According to DFT (r2SCAN), a substitutionally disordered alloy of Cu2MgSiSe1.5S2.5 (Pmn21) has an average Cu–Se nearest-neighbor distance of 2.42 angstrom, an average Cu–S nearest-neighbor distance of 2.30 angstrom, an average Mg–Se nearest-neighbor distance of 2.57 angstrom, an average Mg–S nearest-neighbor distance of 2.47 angstrom, an average Si–Se nearest-neighbor distance of 2.28 angstrom and an average Si–S nearest-neighbor distance of 2.15 angstrom.
At the DFT (r2SCAN) level, a substitutionally disordered alloy of SrTi0.75Ru0.25O3 (Pm-3m) shows an average Ti–O nearest-neighbor distance of 1.96 angstrom and an average Ru–O nearest-neighbor distance of 1.97 angstrom.
At the DFT (r2SCAN) level, a random alloy of Al1.875Sc0.125O3 (R-3c) shows an average Al–O nearest-neighbor distance of 1.92 angstrom and an average Sc–O nearest-neighbor distance of 2.06 angstrom.
According to r2SCAN+U, a substitutionally disordered alloy of BiFe0.5Al0.5O3 (R3c) has an average Fe–O nearest-neighbor distance of 2.03 angstrom and an average Al–O nearest-neighbor distance of 1.94 angstrom.
According to DFT (r2SCAN), a substitutionally disordered alloy of Mg2Si0.743Sn0.257 (Fm-3m) has an average Mg–Si nearest-neighbor distance of 2.77 angstrom and an average Mg–Sn nearest-neighbor distance of 2.87 angstrom.
According to DFT (r2SCAN), a substitutionally disordered alloy of Co0.25Ga0.75Pt3 (Pm-3m) has an average Co–Pt nearest-neighbor distance of 2.75 angstrom and an average Ga–Pt nearest-neighbor distance of 2.76 angstrom.
At the DFT (r2SCAN) level, a substitutionally disordered alloy of W0.25V0.75 (Im-3m) shows a ⟨d_NN(W–W)⟩ of 2.67 angstrom, an average W–V nearest-neighbor distance of 2.63 angstrom and a ⟨d_NN(V–V)⟩ of 2.61 angstrom.
According to DFT (r2SCAN), a substitutionally disordered alloy of CuIn0.233Rh0.767O2 (R-3m) has an average In–O nearest-neighbor distance of 2.16 angstrom and an average Rh–O nearest-neighbor distance of 2.06 angstrom.
According to r2SCAN+rVV10, a substitutionally disordered alloy of Bi2Sb2GeTe7 (P-3m1) has an average Bi–Te nearest-neighbor distance of 3.15 angstrom and an average Sb–Te nearest-neighbor distance of 3.09 angstrom.
According to DFT (r2SCAN), a substitutionally disordered alloy of La3Ta0.5Sb0.5O7 (Cmcm) has an average Ta–O nearest-neighbor distance of 2.00 angstrom and an average Sb–O nearest-neighbor distance of 2.00 angstrom.
According to r2SCAN+rVV10, a random alloy of GeSeS (I-42d) has an average Ge–Se nearest-neighbor distance of 2.36 angstrom and an average Ge–S nearest-neighbor distance of 2.23 angstrom.
According to DFT (r2SCAN), a substitutionally disordered alloy of Zn0.75Mg0.25O (P63mc) has an average Zn–O nearest-neighbor distance of 1.98 angstrom and an average Mg–O nearest-neighbor distance of 1.97 angstrom.